First-principles data

At the r2SCAN meta-GGA level, an O atom (bonded to 1 In and 2 Ga; to 1 In, 2 Ga and 1 Zn without the defect; 2.83 Å from the defect) at an O vacancy (charge 0; the missing O was bonded to 1 In, 1 Ga and 1 Zn; nearest metals Zn at 1.6 Å, Ga at 1.9 Å, In at 1.9 Å, Ga at 2.6 Å and Ga at 3.0 Å) in a-InGaZnO4 (remark: such values missed their lab check; a learned potential made the glass) shows a quadrupole coupling C_Q of ¹⁷O of 4.48 MHz and a field-gradient asymmetry η of 0.59.